The initial uptake of RuO4 after the inhibitor N,N-dimethylaniline (100 Pa; a full layer wherever it stays) on uncovered TiN(100) vs. amorphous Si3N4 functionalized with NH2 at 4.3/nm² and NH at 4.3/nm² (precursor pressure at the surface 10 Pa) was studied in transition-state theory on optB88-vdW//r2SCAN+rVV10 (no better than guessing on published processes) (remark: r2SCAN+rVV10 missed its lab check on sticking probabilities; first steps on ideal surfaces, not a film's selectivity; one patch of a glass that a learned potential made; the limits are for a further step that takes 1 s or no time; the slab has a lower form; this approach missed its lab check on selectivity), where its lower limit of log10 of the uptake rate on TiN(100) over that on Si3N4 (350 °C) equals 6.7 and its upper limit of log10 of the uptake rate on TiN(100) over that on Si3N4 (350 °C) equals 8.4.